Simulation summary

When KBa2RuNb2O9 (01-12) (No. 164) is calculated with DFT-r2SCAN, the work function is 3.64 eV.
We ran DFT-r2SCAN on Hf5TiN5 (101) (No. 12) and found that its work function is 2.68 eV.
We ran DFT-PBEsol on TiTaNb3Te2Se6 (0001) (No. 194) and found that its work function is 3.63 eV.
We ran DFT-r2SCAN on the (130) surface of LaCoGe2 (Cmcm) and found that its work function is 4.10 eV.
When chromium arsenide (20-23) (No. 194) is calculated with DFT-r2SCAN, the work function is 4.74 eV.
We ran DFT-r2SCAN on Mn2AlGe (312) (No. 139) and found that its work function is 4.30 eV.
We ran DFT-r2SCAN on TcNiSi2 (100) (No. 4) (treated as non-magnetic) and found that its work function is 4.71 eV.
When ScNbGa (001) (No. 129) is calculated with DFT-r2SCAN, the work function is 3.42 eV.
When the (017) surface of Sn4Ge (Imma) is calculated with DFT-r2SCAN, the work function is 4.41 eV.
When the (10-1) surface of NbAs2 (C2/m) is calculated with DFT-r2SCAN, the work function is 5.11 eV.
When ScTaCo6 (211) (No. 225) is calculated with DFT-r2SCAN, the work function is 3.98 eV.
When the (111) surface of ReTc3 (Pm-3n) is calculated with DFT-PBEsol, the work function is 4.37 eV.
When VMn2C (011) (No. 62) is calculated with DFT-r2SCAN, the work function is 3.56 eV.
We ran DFT-r2SCAN on W2Al4Si (20-1) (No. 10) and found that its work function is 3.76 eV.
We ran DFT-r2SCAN on Co3Ni (10-10) (No. 194) and found that its work function is 4.76 eV.
We ran DFT-r2SCAN on CsK2P (100) (No. 225) and found that its work function is 1.71 eV.
When RbK2I2 (001) (No. 129) is calculated with r2SCAN+rVV10, the work function is 2.34 eV.
When the (023) surface of Cr2GeN (Cmcm) is calculated with DFT-r2SCAN, the work function is 4.48 eV.
When CaIn2Sb2 (10-14) (No. 166) is calculated with r2SCAN+rVV10, the work function is 3.68 eV.
When HfFeP (210) (No. 62) is calculated with DFT-r2SCAN, the work function is 3.88 eV.
We ran DFT-r2SCAN on Y3MnFe2C6 (100) (No. 38) and found that its work function is 2.43 eV.
We ran DFT-r2SCAN on the (010) surface of Li2Hf2IrPtAlSn (Cc) and found that its work function is 3.37 eV.
When FeRhSb (210) (No. 216) is calculated with DFT-r2SCAN, the work function is 4.36 eV.
We ran DFT-r2SCAN on V2(CN2)N2 (010) (No. 36) and found that its work function is 5.34 eV.
When the (21-30) surface of ScTiFe3Si (P63mc) is calculated with DFT-r2SCAN, the work function is 3.80 eV.
When MoFe3Al6Si2 (112) (No. 129) is calculated with DFT-r2SCAN, the work function is 4.60 eV.
When Mn2NiCu (101) (No. 139) is calculated with DFT-r2SCAN, the work function is 4.05 eV.
We ran DFT-r2SCAN on NaCdBi (100) (No. 62) and found that its work function is 2.89 eV.
We ran r2SCAN+rVV10 on CoBi3 (010) (No. 14) and found that its work function is 3.98 eV.
We ran DFT-r2SCAN on the (100) surface of V2P (Pnnm) and found that its work function is 4.61 eV.
We ran DFT-r2SCAN on B20 iron monosilicide (201) and found that its work function is 4.77 eV.
We ran DFT-r2SCAN on MnRhGe (10-13) (No. 194) and found that its work function is 4.25 eV.